Relaxed structures from a DFT study of an O vacancy near the interface of amorphous Al2O3 on β-Ga2O3(-201)

They can include metastable forms and reference structures, such as a clean host or a free molecule. Learned potentials proposed many of the starting structures, and made any amorphous part.

A reaction's end (Al48Ga60H2O161, charge +2), relaxed in r2SCAN:
271
Lattice="10.5862 0 0 0.3246 10.5813 0 0 0 25.3893" pbc="T T T"
Al 0.442 9.953 0.043
Ga 5.95 8.7 0.144
Ga 3.663 6.67 0.225
Ga 7.813 0.16 0.435
Ga 9.868 2.267 0.369
Ga 1.673 4.25 0.456
O 3.363 4.869 0.824
O 5.431 6.956 0.791
O 7.589 9.089 1.047
O 0.973 2.685 1.1
O 0.384 5.532 1.084
O 4.746 9.963 1.111
O 9.576 0.484 1.194
O 3.868 1.925 1.246
O 6.194 4.031 1.165
O 8.373 6.15 1.172
O 6.637 1.445 1.27
O 2.595 7.703 1.288
O 10.473 8.503 1.316
O 1.834 10.441 1.321
O 8.803 3.398 1.419
Ga 6.445 5.893 2.019
Ga 4.328 3.771 2.087
Ga 2.068 1.609 2.237
Ga 1.027 7.19 2.242
Ga 8.679 8.03 2.189
Ga 3.2 9.283 2.167
Ga 5.06 0.797 2.416
Ga 7.26 2.906 2.483
Ga 9.372 4.953 2.481
Ga 10.834 10.116 2.638
O 4.932 5.313 3.132
O 2.758 3.215 3.171
O 7.112 7.362 3.162
O 3.31 0.387 3.298
O 5.498 2.526 3.337
O 9.888 6.718 3.264
O 7.66 4.639 3.364
O 2.059 6.04 3.438
O 4.273 8.197 3.429
O 1.484 8.834 3.408
O 0.623 1.079 3.499
O 9.253 9.446 3.465
O 6.44 10.262 3.521
O 8.311 1.774 3.61
O 10.508 3.938 3.584
Ga 3.775 6.499 3.946
Ga 5.978 8.537 4.007
Ga 7.786 0.104 4.144
Ga 10 2.268 4.142
Ga 1.65 4.362 4.064
Ga 3.199 0.507 5.146
Ga 9.759 6.87 5.126
Ga 5.387 2.631 5.186
Ga 7.566 4.754 5.204
Ga 1.389 8.942 5.239
O 4.891 0.951 5.738
O 9.262 5.204 5.749
O 7.072 3.077 5.775
O 0.846 7.277 5.76
O 3.065 9.429 5.77
O 4.234 3.824 5.936
O 1.493 4.481 5.938
O 3.668 6.599 5.868
O 8.613 8.04 5.95
O 5.863 8.697 5.902
O 7.691 0.247 5.993
O 2.07 1.702 5.958
O 9.873 2.378 6
O 6.417 5.947 5.951
O 10.802 10.151 5.982
Ga 2.688 3.235 6.943
Ga 4.858 5.367 6.914
Ga 7.059 7.476 6.939
Ga 4.104 8.333 6.932
Ga 0.51 1.124 6.957
Ga 8.118 2.007 7.005
Ga 10.297 4.133 6.981
Ga 1.903 6.223 6.95
Ga 9.235 9.578 6.957
Ga 6.261 10.46 6.961
O 9.325 0.751 8.006
O 6.565 1.411 8.011
O 0.932 2.882 7.984
O 8.746 3.549 8.023
O 3.12 4.998 7.964
O 0.355 5.649 8.019
O 5.283 7.101 7.978
O 2.536 7.765 7.973
O 7.467 9.209 7.987
O 4.732 9.859 7.996
O 1.539 0.072 8.22
O 3.719 2.188 8.217
O 5.883 4.323 8.229
O 8.075 6.426 8.232
O 10.252 8.532 8.229
Ga 3.25 0.488 8.723
Ga 5.42 2.623 8.742
Ga 1.373 8.963 8.724
Ga 7.586 4.746 8.764
Ga 9.776 6.85 8.767
Ga 9.216 0.847 9.849
Ga 0.819 2.978 9.823
Ga 3.018 5.082 9.805
Ga 5.202 7.196 9.824
Ga 7.363 9.331 9.831
O 0.315 1.315 10.433
O 2.505 3.429 10.429
O 6.87 7.666 10.449
O 4.665 5.557 10.482
O 9.033 9.767 10.48
O 3.135 0.584 10.605
O 8.069 2.062 10.624
O 5.333 2.727 10.618
O 10.25 4.182 10.6
O 1.863 6.278 10.591
O 1.251 9.076 10.606
O 6.202 10.519 10.617
O 7.499 4.875 10.657
O 9.665 6.991 10.665
O 4.05 8.356 10.673
Ga 2.438 7.844 11.525
Ga 1.354 0.229 11.621
Ga 6.507 1.482 11.602
Ga 3.568 2.31 11.587
Ga 8.703 3.602 11.612
Ga 5.769 4.472 11.646
Ga 0.297 5.707 11.57
Ga 4.654 9.95 11.617
Ga 7.893 6.6 11.677
Ga 10.08 8.688 11.711
O 2.026 1.756 12.647
O 4.248 3.809 12.646
O 4.757 1.127 12.687
O 6.996 3.291 12.704
O 9.199 5.386 12.704
O 6.275 6.058 12.693
O 0.791 7.429 12.684
O 2.871 9.564 12.658
O 10.712 10.221 12.681
O 7.524 0.438 12.848
O 9.748 2.545 12.824
O 8.5 8.106 12.808
O 1.352 4.657 12.855
O 5.657 8.893 12.869
O 3.274 6.792 13.123
Ga 9.225 0.879 13.355
Ga 0.854 2.951 13.375
Ga 3.095 4.911 13.396
Ga 5.089 7.255 13.448
Ga 7.324 9.387 13.454
Al 1.562 6.967 14.22
H 8.091 7.226 14.297
Al 2.79 9.782 14.416
Al 4.67 1.25 14.488
Al 6.947 3.387 14.494
Al 9.363 5.401 14.482
O 4.44 10.198 14.923
O 6.299 1.795 14.955
O 8.627 3.886 15.01
O 8.061 6.563 15.028
O 1.306 0.306 15.145
O 5.686 4.528 15.146
O 0.368 5.935 15.067
O 9.098 0.998 15.204
O 0.763 2.969 15.22
O 2.913 5.163 15.214
O 2.245 8.267 15.181
O 3.541 2.383 15.332
O 5.408 7.406 15.293
O 7.291 9.522 15.323
H 9.797 9.027 15.709
Al 6.447 6.043 15.787
Al 1.893 1.794 16.02
Al 4.091 3.959 16.097
Al 10.619 10.492 16.127
Al 7.236 0.826 16.195
Al 9.637 2.792 16.216
Al 5.535 9.125 16.184
Al 1.343 5.168 16.523
Al 8.392 8.713 16.824
O 5.564 0.249 17.015
O 7.925 2.427 16.978
Al 2.319 8.354 17
O 0.094 1.449 17.133
O 10.454 4.233 17.206
O 7.018 5.377 17.273
O 3.93 9.104 17.262
O 2.662 4.2 17.385
O 1.49 6.815 17.366
O 6.712 8.248 17.438
O 1.029 9.541 17.419
O 8.559 10.419 17.408
O 2.584 1.104 17.556
O 5.113 3.672 17.655
O 9.27 7.35 17.702
Al 4.06 0.196 17.937
Al 6.967 3.5 18.077
Al 1.054 0.506 18.315
Al 8.197 6.054 18.364
Al 3.795 4.188 18.729
Al 0.327 7.476 18.74
Al 10.158 4.152 18.949
Al 7.701 0.605 18.998
O 8.407 4.343 18.976
O 6.576 2 19.147
Al 6.541 8.323 19.222
O 10.636 5.806 19.561
O 2.044 7.955 19.614
O 4.345 0.493 19.677
O 4.118 5.628 19.669
O 7.441 6.856 19.736
O 4.839 8.399 19.748
O 7.477 9.675 19.812
O 0.429 2.919 19.857
O 10.255 8.647 19.932
O 1.13 0.212 19.971
O 9.102 0.746 19.966
O 3.447 2.986 19.971
Al 3.539 7.229 20.163
Al 5.17 2.13 20.295
Al 1.908 3.112 20.826
Al 4.365 9.782 20.836
Al 1.184 9.15 20.891
Al 9.029 9.633 20.943
Al 10.504 1.315 20.954
O 5.768 3.768 20.966
Al 0.283 5.857 21.326
Al 4.981 5.34 21.361
Al 7.951 6.523 21.421
O 1.631 4.701 21.668
O 9.204 5.261 21.839
O 4.037 6.892 21.83
O 2.87 9.458 21.785
O 5.378 1.51 21.973
O 1.551 1.861 21.958
O 0.874 7.366 22.001
O 8.621 8.055 21.953
O 10.581 10.266 21.953
O 6.362 6.282 22.077
O 5.507 9.355 22.104
O 9.481 2.242 22.264
O 7.796 0.005 22.35
Al 6.133 0.103 22.77
Al 5.579 3.169 22.78
O 4.25 4.429 22.77
Al 8.868 3.763 22.921
Al 5.447 7.679 22.854
Al 2.611 4.785 23.184
Al 9.232 0.683 23.259
O 7.167 3.729 23.496
Al 3.076 9.433 23.585
Al 1.714 1.744 23.69
Al 0.955 7.396 23.745
Al 8.599 8.306 23.712
O 6.887 7.984 24.006
O 3.034 0.557 24.106
O 2.027 3.43 24.157
O 2.164 6.158 24.221
O 9.844 7.058 24.248
O 4.239 8.182 24.206
O 1.498 8.975 24.272
O 0.217 1.048 24.373
O 5.252 2.438 24.414
O 9.736 4.173 24.418
O 9.389 9.747 24.423
O 6.177 10.521 24.518
O 8.243 1.692 24.69
Al 4.468 0.993 25.153
Al 6.802 2.898 25.155
Al 9.569 5.677 25.31

A reaction's end (Al48Ga60H2O161, charge +2), relaxed in r2SCAN:
271
Lattice="10.5862 0 0 0.3246 10.5813 0 0 0 25.3893" pbc="T T T"
Al 0.414 9.982 0.033
Ga 5.935 8.717 0.141
Ga 3.642 6.689 0.227
Ga 7.782 0.182 0.415
Ga 9.843 2.281 0.36
Ga 1.648 4.261 0.48
O 3.338 4.889 0.829
O 5.412 6.974 0.784
O 7.573 9.11 1.04
O 0.944 2.696 1.107
O 0.361 5.552 1.082
O 4.735 9.986 1.109
O 9.551 0.498 1.18
O 6.173 4.058 1.182
O 8.355 6.171 1.169
O 6.623 1.469 1.276
O 3.849 1.943 1.258
O 2.577 7.726 1.288
O 10.454 8.523 1.306
O 1.814 10.462 1.321
O 8.772 3.417 1.403
Ga 6.423 5.914 2.02
Ga 4.311 3.791 2.093
Ga 2.05 1.625 2.244
Ga 1.009 7.213 2.244
Ga 8.66 8.051 2.185
Ga 3.184 9.303 2.168
Ga 5.046 0.816 2.425
Ga 7.244 2.924 2.495
Ga 9.354 4.973 2.474
Ga 10.816 10.136 2.632
O 4.913 5.334 3.136
O 2.737 3.236 3.172
O 7.094 7.381 3.157
O 3.295 0.402 3.306
O 5.485 2.542 3.347
O 9.873 6.736 3.263
O 7.651 4.654 3.372
O 2.043 6.059 3.438
O 4.258 8.215 3.43
O 1.466 8.852 3.407
O 0.605 1.094 3.501
O 9.238 9.464 3.461
O 6.427 10.278 3.525
O 8.301 1.791 3.614
O 10.492 3.956 3.578
Ga 3.758 6.519 3.954
Ga 5.963 8.553 4.013
Ga 7.774 0.12 4.149
Ga 9.989 2.287 4.149
Ga 1.633 4.383 4.07
Ga 9.754 6.88 5.129
Ga 3.194 0.517 5.156
Ga 5.382 2.641 5.198
Ga 7.564 4.766 5.213
Ga 1.381 8.954 5.242
O 4.887 0.961 5.746
O 7.069 3.087 5.783
O 9.26 5.214 5.755
O 0.842 7.285 5.76
O 3.059 9.437 5.774
O 1.489 4.489 5.944
O 3.662 6.609 5.875
O 5.856 8.706 5.909
O 7.687 0.257 5.999
O 2.066 1.711 5.975
O 9.871 2.394 6.007
O 4.232 3.833 5.951
O 6.413 5.957 5.959
O 8.607 8.049 5.953
O 10.798 10.162 5.992
Ga 4.857 5.377 6.927
Ga 7.056 7.484 6.95
Ga 4.099 8.343 6.942
Ga 0.505 1.133 6.971
Ga 8.115 2.019 7.012
Ga 2.684 3.247 6.957
Ga 10.294 4.142 6.992
Ga 1.899 6.233 6.955
Ga 9.232 9.583 6.965
Ga 6.258 10.468 6.97
O 9.326 0.768 8.007
O 6.566 1.419 8.021
O 0.929 2.896 8.006
O 8.745 3.557 8.04
O 3.119 5.008 7.974
O 0.356 5.653 8.024
O 5.28 7.11 7.99
O 2.531 7.774 7.975
O 7.463 9.214 7.992
O 4.726 9.873 8.001
O 1.533 0.08 8.237
O 3.717 2.198 8.232
O 5.885 4.332 8.244
O 8.077 6.431 8.24
O 10.252 8.532 8.234
Ga 3.245 0.498 8.735
Ga 1.371 8.967 8.736
Ga 5.421 2.632 8.753
Ga 7.587 4.756 8.787
Ga 9.78 6.848 8.78
Ga 9.218 0.88 9.848
Ga 3.022 5.096 9.815
Ga 5.207 7.203 9.842
Ga 7.37 9.325 9.839
Ga 0.818 3.007 9.851
O 9.043 9.794 10.448
O 0.315 1.338 10.453
O 2.512 3.444 10.451
O 4.672 5.56 10.5
O 6.878 7.661 10.466
O 3.137 0.594 10.621
O 5.345 2.724 10.63
O 1.864 6.284 10.597
O 1.248 9.082 10.621
O 6.208 10.51 10.636
O 8.083 2.075 10.666
O 10.255 4.205 10.659
O 7.508 4.879 10.68
O 9.685 6.981 10.672
O 4.032 8.37 10.654
Ga 2.443 7.84 11.548
Ga 1.359 0.248 11.64
Ga 6.513 1.474 11.617
Ga 3.576 2.307 11.597
Ga 0.299 5.74 11.621
Ga 4.649 9.939 11.622
Ga 8.701 3.634 11.659
Ga 5.789 4.474 11.653
Ga 7.912 6.614 11.739
Ga 10.095 8.709 11.664
O 4.768 1.121 12.704
O 2.019 1.784 12.661
O 6.994 3.286 12.742
O 4.281 3.787 12.663
O 6.299 6.042 12.722
O 0.831 7.409 12.717
O 8.559 8.16 12.716
O 2.872 9.576 12.671
O 10.708 10.237 12.68
O 9.15 5.417 12.806
O 7.517 0.43 12.875
O 9.74 2.593 12.873
O 1.362 4.691 12.888
O 5.633 8.862 12.861
O 3.314 6.774 13.092
Ga 9.221 0.91 13.324
Ga 0.853 2.989 13.397
Ga 3.127 4.908 13.358
Ga 7.326 9.324 13.386
Ga 5.111 7.223 13.479
Al 1.62 6.85 14.247
Al 2.776 9.761 14.434
Al 4.694 1.251 14.498
Al 6.912 3.393 14.524
Al 9.207 5.561 14.619
H 10.169 8.879 14.568
O 6.326 1.779 15.035
O 4.422 10.22 14.966
O 0.305 5.949 15.108
O 1.278 0.284 15.157
O 9.126 1.069 15.184
O 0.779 2.964 15.244
O 8.544 3.916 15.17
O 5.663 4.553 15.179
O 2.848 5.216 15.171
O 2.275 8.217 15.178
H 10.387 8.53 15.198
O 7.186 9.47 15.23
O 3.544 2.398 15.307
O 5.317 7.365 15.322
O 8.05 6.74 15.355
Al 6.437 6.073 15.898
Al 1.921 1.765 15.997
Al 7.316 0.599 16.109
Al 4.062 3.978 16.085
Al 9.688 2.772 16.221
Al 5.498 9.075 16.157
Al 10.56 10.536 16.225
Al 1.29 5.164 16.526
Al 8.277 8.25 16.574
O 8.947 9.92 16.878
Al 2.333 8.325 16.997
O 5.685 0.123 17.099
O 0.123 1.452 17.172
O 10.442 4.198 17.233
O 7.928 2.041 17.273
O 3.936 9.09 17.271
O 2.648 4.228 17.357
O 6.923 5.27 17.382
O 1.477 6.803 17.375
O 6.66 8.098 17.382
O 1.044 9.52 17.376
O 2.636 1.079 17.529
O 5.051 3.6 17.64
O 9.278 7.188 17.7
Al 4.116 0.172 17.951
Al 6.892 3.459 18.113
Al 1.117 0.471 18.299
Al 8.163 5.966 18.412
Al 3.766 4.194 18.717
Al 0.296 7.449 18.73
Al 7.674 0.85 18.948
Al 10.155 4.136 18.971
O 8.4 4.265 18.996
Al 6.574 8.366 19.156
O 6.466 2.09 19.267
O 10.639 5.787 19.579
O 2.051 7.969 19.6
O 7.527 9.777 19.595
O 4.311 0.518 19.696
O 4.114 5.637 19.651
O 7.445 6.888 19.73
O 4.872 8.434 19.724
O 9.111 0.802 19.875
O 0.432 2.925 19.881
O 10.249 8.655 19.899
O 1.134 0.214 19.959
O 3.403 3.022 19.985
Al 3.561 7.253 20.119
Al 5.067 2.171 20.368
Al 9.012 9.693 20.846
Al 4.351 9.791 20.835
Al 10.504 1.339 20.924
Al 1.884 3.146 20.863
Al 1.173 9.152 20.876
O 5.707 3.802 21.029
Al 0.264 5.879 21.34
Al 4.951 5.379 21.384
Al 7.93 6.57 21.421
O 1.605 4.726 21.704
O 9.177 5.303 21.843
O 4.03 6.943 21.798
O 2.857 9.48 21.787
O 8.582 8.122 21.915
O 10.543 10.302 21.902
O 5.295 1.548 22.029
O 1.543 1.871 21.968
O 0.848 7.401 21.995
O 6.347 6.314 22.079
O 5.513 9.385 22.087
O 9.461 2.276 22.238
O 7.761 0.075 22.27
Al 6.113 0.146 22.765
Al 5.543 3.22 22.824
O 4.228 4.502 22.828
Al 5.435 7.715 22.845
Al 8.842 3.791 22.918
Al 9.201 0.713 23.22
Al 2.58 4.812 23.22
O 7.148 3.764 23.515
Al 3.058 9.461 23.585
Al 1.697 1.761 23.701
Al 0.932 7.43 23.741
Al 8.58 8.336 23.682
O 6.874 8.014 23.997
O 3.019 0.58 24.119
O 2.004 3.447 24.176
O 2.139 6.199 24.229
O 9.818 7.087 24.231
O 4.227 8.213 24.196
O 1.474 9.009 24.264
O 0.191 1.069 24.36
O 5.234 2.479 24.45
O 9.72 4.202 24.409
O 9.356 9.781 24.385
O 6.176 10.553 24.516
O 8.221 1.715 24.675
Al 4.457 1.018 25.163
Al 6.796 2.929 25.174
Al 9.549 5.705 25.301

A reaction's end (Al48Ga60H2O161, charge +2), relaxed in r2SCAN:
271
Lattice="10.5862 0 0 0.3246 10.5813 0 0 0 25.3893" pbc="T T T"
Al 0.459 9.947 0.039
Ga 5.971 8.7 0.147
Ga 3.679 6.673 0.229
Ga 7.82 0.163 0.434
Ga 9.877 2.265 0.367
Ga 1.688 4.246 0.464
O 3.377 4.872 0.819
O 5.45 6.956 0.786
O 7.606 9.092 1.047
O 0.983 2.68 1.093
O 0.404 5.534 1.073
O 4.762 9.972 1.11
O 9.587 0.483 1.184
O 3.879 1.929 1.25
O 6.199 4.037 1.168
O 8.396 6.155 1.155
O 6.65 1.453 1.269
O 2.608 7.711 1.282
O 10.488 8.505 1.305
O 1.847 10.444 1.315
O 8.802 3.399 1.405
Ga 6.453 5.895 2.024
Ga 4.338 3.776 2.091
Ga 2.078 1.613 2.239
Ga 1.04 7.198 2.24
Ga 8.693 8.032 2.187
Ga 3.21 9.288 2.17
Ga 5.067 0.804 2.428
Ga 7.268 2.91 2.489
Ga 9.378 4.96 2.47
Ga 10.843 10.123 2.634
O 4.937 5.32 3.133
O 2.761 3.225 3.165
O 7.122 7.367 3.157
O 3.316 0.394 3.302
O 5.506 2.532 3.341
O 9.896 6.725 3.256
O 7.666 4.649 3.357
O 2.069 6.046 3.43
O 4.285 8.2 3.421
O 1.492 8.841 3.404
O 0.63 1.087 3.494
O 9.263 9.452 3.459
O 6.452 10.265 3.518
O 8.324 1.778 3.606
O 10.515 3.943 3.568
Ga 3.781 6.507 3.952
Ga 5.987 8.541 4.01
Ga 7.797 0.108 4.147
Ga 10.01 2.276 4.144
Ga 1.654 4.372 4.064
Ga 9.755 6.886 5.122
Ga 3.197 0.52 5.153
Ga 5.388 2.642 5.192
Ga 7.564 4.772 5.202
Ga 1.384 8.957 5.24
O 4.892 0.961 5.736
O 9.263 5.216 5.737
O 0.845 7.287 5.748
O 7.076 3.091 5.769
O 3.064 9.438 5.764
O 4.233 3.835 5.938
O 1.493 4.492 5.934
O 6.409 5.962 5.942
O 3.665 6.609 5.867
O 8.605 8.056 5.941
O 5.858 8.709 5.902
O 7.689 0.261 5.992
O 2.067 1.717 5.963
O 9.876 2.398 5.998
O 10.797 10.171 5.975
Ga 4.857 5.379 6.92
Ga 1.899 6.237 6.947
Ga 7.051 7.49 6.941
Ga 4.098 8.346 6.936
Ga 0.505 1.139 6.966
Ga 8.117 2.026 7.005
Ga 2.685 3.249 6.951
Ga 10.295 4.148 6.979
Ga 9.23 9.595 6.958
Ga 6.258 10.472 6.966
O 9.324 0.778 7.999
O 6.564 1.427 8.009
O 0.929 2.905 7.995
O 8.746 3.566 8.029
O 3.118 5.01 7.961
O 0.349 5.662 8.01
O 5.273 7.113 7.982
O 2.528 7.78 7.964
O 7.459 9.222 7.986
O 4.723 9.877 7.996
O 1.535 0.083 8.218
O 3.713 2.201 8.228
O 5.882 4.331 8.231
O 8.066 6.431 8.215
O 10.253 8.543 8.207
Ga 3.241 0.501 8.735
Ga 9.765 6.865 8.748
Ga 1.367 8.975 8.728
Ga 5.418 2.632 8.752
Ga 7.582 4.759 8.779
Ga 9.199 0.897 9.845
Ga 0.81 3.015 9.838
Ga 3.015 5.108 9.801
Ga 5.19 7.221 9.834
Ga 7.352 9.348 9.838
O 0.303 1.35 10.427
O 6.859 7.679 10.448
O 9.031 9.807 10.433
O 2.494 3.467 10.452
O 4.662 5.572 10.485
O 3.111 0.607 10.618
O 8.061 2.1 10.648
O 5.325 2.731 10.625
O 1.859 6.303 10.567
O 9.652 7.003 10.626
O 1.239 9.098 10.602
O 6.186 10.534 10.627
O 10.255 4.202 10.67
O 7.493 4.894 10.667
O 4.031 8.384 10.672
Ga 2.423 7.863 11.535
Ga 1.335 0.274 11.631
Ga 6.502 1.491 11.621
Ga 3.553 2.317 11.587
Ga 5.778 4.49 11.635
Ga 0.269 5.774 11.553
Ga 4.639 9.963 11.64
Ga 8.679 3.645 11.67
Ga 7.887 6.639 11.719
Ga 10.075 8.727 11.669
O 1.979 1.842 12.648
O 0.773 7.404 12.643
O 4.713 1.121 12.701
O 6.964 3.309 12.727
O 4.274 3.79 12.65
O 6.265 6.068 12.712
O 8.535 8.175 12.701
O 2.843 9.589 12.669
O 10.703 10.258 12.655
O 9.131 5.454 12.763
O 7.51 0.447 12.86
O 9.717 2.592 12.87
O 5.645 8.904 12.884
O 1.355 4.813 12.951
O 3.291 6.798 13.107
Ga 9.219 0.898 13.358
Ga 0.817 3.059 13.39
Ga 3.174 4.92 13.386
Ga 7.345 9.351 13.426
Ga 5.096 7.269 13.477
Al 1.508 6.674 14.117
Al 2.677 9.771 14.428
Al 4.596 1.251 14.499
Al 6.854 3.437 14.517
Al 9.131 5.633 14.579
O 6.22 1.825 14.97
O 1.959 8.198 15.048
O 4.329 10.197 14.963
O 8.5 4.004 15.067
O 0.218 5.971 15.136
O 1.203 0.27 15.176
O 9.014 1.005 15.195
O 0.686 2.973 15.226
O 5.576 4.59 15.174
O 2.772 5.239 15.175
O 3.452 2.413 15.315
O 7.96 6.78 15.321
O 5.254 7.424 15.333
O 7.221 9.533 15.28
H 1.129 8.429 15.506
H 9.826 8.935 15.652
Al 6.374 6.116 15.886
Al 1.797 1.758 15.979
Al 7.213 0.77 16.122
Al 4.011 3.978 16.11
Al 9.571 2.847 16.193
Al 5.44 9.125 16.193
Al 10.364 10.488 16.311
Al 8.267 8.389 16.477
Al 1.251 5.245 16.558
O 5.548 0.226 17.016
O 7.887 2.37 16.987
O 10.59 1.49 17.154
O 10.423 4.247 17.234
O 8.624 10.308 17.288
O 2.656 4.356 17.401
O 6.806 5.298 17.376
O 6.639 8.182 17.383
O 3.878 9.152 17.351
O 1.357 6.901 17.451
O 0.984 9.6 17.494
O 2.537 1.173 17.551
O 5.025 3.533 17.656
O 9.125 7.221 17.689
Al 2.313 8.41 17.734
Al 4.035 0.274 17.931
Al 6.89 3.423 18.068
Al 1.004 0.609 18.333
Al 8.058 5.944 18.378
Al 3.785 4.19 18.74
Al 10.609 7.371 18.672
Al 7.759 0.57 18.892
Al 10.117 4.114 18.962
O 8.363 4.272 18.971
O 6.588 1.937 19.153
Al 6.603 8.321 19.166
O 2.291 8.104 19.536
O 10.594 5.773 19.583
O 4.333 0.508 19.678
O 4.171 5.623 19.684
O 7.438 6.835 19.752
O 4.944 8.4 19.777
O 7.549 9.658 19.751
O 9.152 0.723 19.895
O 0.437 2.901 19.856
O 10.324 8.601 19.906
O 1.167 0.229 19.973
O 3.446 2.998 19.99
Al 3.673 7.233 20.2
Al 5.189 2.11 20.297
Al 1.911 3.107 20.838
Al 4.409 9.788 20.834
Al 1.233 9.173 20.873
Al 9.052 9.631 20.912
Al 10.513 1.31 20.951
O 5.797 3.743 20.968
Al 0.292 5.85 21.336
Al 5.023 5.312 21.381
Al 7.966 6.515 21.429
O 1.638 4.696 21.674
O 9.217 5.254 21.85
O 2.907 9.457 21.785
O 4.08 6.876 21.861
O 8.656 8.05 21.93
O 10.593 10.25 21.921
O 5.386 1.492 21.979
O 1.551 1.858 21.97
O 0.942 7.369 21.951
O 6.393 6.259 22.107
O 5.534 9.352 22.116
O 9.481 2.229 22.247
O 8.142 10.58 22.324
Al 6.16 0.097 22.776
Al 5.595 3.144 22.788
O 4.266 4.404 22.767
Al 8.876 3.751 22.925
Al 5.485 7.675 22.87
Al 2.632 4.777 23.187
Al 9.244 0.676 23.255
O 7.179 3.719 23.499
Al 3.11 9.44 23.586
Al 1.732 1.742 23.701
Al 0.997 7.402 23.71
Al 8.633 8.302 23.694
O 6.926 7.984 24.005
O 3.057 0.561 24.11
O 2.043 3.43 24.162
O 2.196 6.166 24.201
O 9.887 7.051 24.211
O 4.271 8.19 24.212
O 1.523 8.98 24.254
O 0.229 1.042 24.363
O 5.27 2.429 24.423
O 9.753 4.169 24.413
O 9.412 9.742 24.407
O 6.209 10.518 24.524
O 8.257 1.685 24.679
Al 4.49 0.986 25.168
Al 6.818 2.898 25.168
Al 9.597 5.682 25.295
